DFT results

Task: estimate the r2SCAN+rVV10 result for an unsupported 2-cation-layer (111) slab cleaved from ferroelectric o-HfO2 (Pca21) (c as the polar axis, 4 O removed from each side per 45 Å² cell, 2 F added for every O removed) (remark: not checked against measurements; it may have no barrier to the lower form; only metastable).
Answer: ECoN in cation layer 1 (numbered from the positive face of the polarization) 6.7 and ECoN in cation layer 2 (numbered from the positive face of the polarization) 6.5

Q: What does r2SCAN+rVV10 give for a slab model of the antipolar orthorhombic Pbca Hf0.5Zr0.5O2 (210) surface (free-standing, 8 cation layers) (orientation given in the axes of a 10.0 × 5.2 × 5.1 Å cell, Hf planes alternating with Zr planes, 3 H2O per surface, in-plane cell area 73 Å²) (remark: not checked against measurements; sensitive to the arrangement of H)?
A: The effective coordination number (ECN) in cation layer 1, counting from the face with higher E_vac is 6.0, the effective coordination number (ECN) in cation layer 2, counting from the face with higher E_vac is 6.8, the effective coordination number (ECN) in cation layer 3, counting from the face with higher E_vac is 6.8, the effective coordination number (ECN) in cation layer 4, counting from the face with higher E_vac is 6.8, the effective coordination number (ECN) in cation layer 5, counting from the face with higher E_vac is 6.8 and the effective coordination number (ECN) in cation layer 6, counting from the face with higher E_vac is 6.8.